DFT results

We ran r2SCAN+SOC on a TiSe(110) slab [No. 62] (t_film = 6.0 Å) and found that its WF is 3.9 eV.
When an In_Mg center in Mg2Fe3P [No. 166] (x_In = 6.25%) is calculated with GGA-PBEsol (remark: not the ground state), the DOS near E_F (about ±0.4 eV) is 0.759 states/eV per atom, the spin polarization near the Fermi level is -36.94 %, the net spin magnetization integrated over the cell is 37.18 Bohr magnetons and the largest on-site spin moment is 1.673 Bohr magnetons.
When a Sn_Mg center in MgRhSb [No. 216] (substitution level 1/8) is calculated with optB88-vdW (remark: doubtful: it includes the strain energy of another functional's geometry), the substitution energy E_sub is 0.5 eV.
We ran HSE on a nanosheet of MnSn2O2Cl2 [No. 12] (1-layer slab) (remark: not the ground state) and found that its magnetic moment is 0.7 μ_B/atom.
When Mg3Ir2Cu [C2/m] is calculated with GGA-PBEsol, the DOS near E_F (about ±0.4 eV) is 0.301 states/eV per atom.
When a Ru_Ta center in M-type YTaO4 (substitution level 1/4) is calculated with HSE (remark: doubtful: it includes the strain energy of another functional's geometry), the substitution energy E_sub is 8.0 eV.
We ran rVV10 on a neutral Va_S center (next to 2 Mo and 1 W) in WMoSTe3 [No. 6] (24 atoms per supercell, pure elements as reference) and found that its E_f is 3.6 eV.
When YScTe [No. 129] is calculated with r²SCAN, the unit-cell parameter a is 4.244 Å, the unit-cell parameter c is 8.356 Å, the calculated density is 5.769 g/cm^3, the average nearest-neighbor distance is 3.051 Å and the shortest nearest-neighbor distance is 3.001 Å.
We ran HSE on Zr3SnO8 [No. 71] and found that its cell volume per atom is 13 Å3/atom.
When a Sb_Te center (5-fold site) in β-TeI (substitution level 1/12) is calculated with rVV10, the net spin magnetization integrated over the cell is 0.999 Bohr magnetons and the largest on-site spin moment is 0.247 Bohr magnetons.
When ScHfIr2 [No. 139] is calculated with r²SCAN, the unit-cell parameter a is 4.416 Å, the unit-cell parameter c is 6.967 Å, the calculated density is 14.86 g/cm^3, the average nearest-neighbor distance is 2.812 Å and the shortest nearest-neighbor distance is 2.812 Å.
We ran rev-vdW-DF2 on a nanosheet of Sc2BiSbTe6 [No. 6] (1-layer slab) (remark: doubtful) and found that its CBM depth below vacuum is 4.8 eV.
When a MgNiSn2(100) slab [No. 65] (t_film = 4.6 Å) is calculated with PBEsol+DMFT, the maximum dynamically screened moment of a d shell in the paramagnetic state is 0.037 Bohr magnetons, the largest instantaneous d-shell magnetic moment is 0.903 Bohr magnetons and the quasiparticle mass enhancement factor m*/m_b is 1.078.
We ran LDA on Ta [Fd-3m] and found that its DOS near E_F (about ±0.4 eV) is 0.979 states/eV per atom.
We ran r²SCAN on a Pb_Al center (site 2 of 3) in In3Al3P5Sb [No. 156] (substitution level 1/12) and found that its substitution energy E_sub is 1.7 eV.
When a BaRu2O6(100) slab [No. 55] (t_film = 12.0 Å) is calculated with optB86b-vdW, the WF is 4.8 eV.